Calculated properties

When interstitial H in a non-crystalline In-Ga-Zn mixed oxide (In:Ga:Zn = 1:1:2 by moles of metal) (162-atom sample no. 7) is calculated with DFT-r2SCAN (remark: a learned potential made the glass; not checked against measurements; the RPA puts such levels lower in energy; corrected for the glass's own relaxation), the E_CBM − ε(+1/-1) for the lowest-energy site at each q (hydride only at q = -1) is -0.95 eV and the energy separation E_C − E_T for the +1/-1 transition between the lowest-energy sites of the two charge states is -0.73 eV.
When a-InGaZnO (In:Ga:Zn = 5:1:6) with one O atom replaced by Cl (mean over sites) is calculated with DD-PBE0 (remark: a learned potential made the glass; not checked against measurements; some sites trap no further electrons; some of its traps are shallow in r2SCAN, and may ionise in a larger cell), the (−/+) thermodynamic transition level below the conduction band edge is -0.62 eV.
When an O2 molecule at an interstitial site in amorphous InGaZnO with an In:Ga:Zn ratio of 2:1:1 (at a site beside a void where it rests at charge 0 as a triplet O2 molecule, with O bonded to no metal, and O bonded to no metal) is calculated with HSE06 (relaxed in HSE06) (remark: a learned potential made the glass; not checked against measurements, and a related check on crystals missed; one site in one model), the (2−/0) thermodynamic transition level below the conduction band edge is -0.02 eV, the (−/0) thermodynamic transition level below the conduction band edge is 0.21 eV and the (2−/−) thermodynamic transition level below the conduction band edge is -0.25 eV.
We ran DFT-HSE06 on a-InGaZnO (In:Ga:Zn = 1:2:1) with one O atom replaced by N (at an O site originally bonded to Ga at 1.82 Å, Ga at 1.90 Å, In at 2.20 Å) (remark: a learned potential made the glass; not checked against measurements, and a related check on crystals missed; a single hole may be bound too weakly; one site in one model) and found that its (0/+) thermodynamic transition level below the conduction band edge is 0.97 eV, its (−/0) thermodynamic transition level below the conduction band edge is 1.07 eV, its (0/+) thermodynamic transition level above the valence band edge is 1.78 eV and its (−/0) thermodynamic transition level above the valence band edge is 1.68 eV.